Simulation summary

Within LDA, an antiparallel bilayer of CdI2-type ZnCl2 on GaS sliding from AbbA BaC to AbbA CbA stacking (sites lettered from the bottom, anions in capitals, strained to a common lattice) (remark: not checked against measurements; the LDA lacks long-range dispersion) is found to have an interlayer binding energy (in AbbA BaC stacking) of 7.56 meV/Å².
A tellurium substitutional on oxygen in alpha-alumina (R-3c) (overall spin moment 0 μB when the defect charge is +2, 1 μB when it is +1) was studied in HISS (remark: such values missed their lab check), where its energy released on relaxing charge state +2 from the equilibrium geometry of charge state +1 to its own equals 1.87 eV, its Huang–Rhys S of the final charge state +2 after a vertical transition at the geometry of charge state +1 equals 35, its energy of the effective phonon mode at charge +2, 1D configuration coordinate for the +2/+1 transition equals 48 meV, its energy released on relaxing charge state +1 from the equilibrium geometry of charge state +2 to its own equals 1.99 eV, its Huang–Rhys S of the final charge state +1 after a vertical transition at the geometry of charge state +2 equals 44 and its energy of the effective phonon mode at charge +1, 1D configuration coordinate for the +2/+1 transition equals 40 meV.
the aqueous oxidation of the Si-H bond of SiH-H on an edge of a ten-atom cage cut from silicon and capped with H, as on a (100) face (a cluster model of silicon) by peracetic acid with HF (3 further explicit waters, etchant at 1 mol/L, its parts already together, one-step oxidation) was studied in ωB97M-V/SMD//B3LYP-D4 (remark: this method missed its lab check; the change with temperature is unreliable), where its ΔG‡ at 80 °C (maximum rise in G from the reactants or any prior minimum) equals 143.7 kJ mol⁻¹ and its log10(k_Eyring/s⁻¹) per bond at 80 °C with 1 mol/L pre-associated etchant equals -8.4.
An In atom (bonded to 4 O; to 5 O without the defect; 2.10 Å from the defect) at an O vacancy with one H 2.3 Å away (charge +1; as H on metal; the missing O was bonded to 1 In, 1 Ga and 1 Zn; the metals nearest to the vacant site are In at 2.1 Å, Zn at 2.4 Å, Ga at 3.3 Å, In at 3.5 Å and Zn at 3.7 Å) in amorphous InGaZnO4 of low density (5.24 g/cm³) was studied in HSE06 on r2SCAN geometries (remark: such values missed their lab check, which had only other elements; a learned potential made the glass; includes a lasting rearrangement of the glass), where its C_Q(¹¹⁵In) equals -274 MHz.